HSE gives Na2InAlTe4 (I-4) an E_form of -0.8 eV/atom.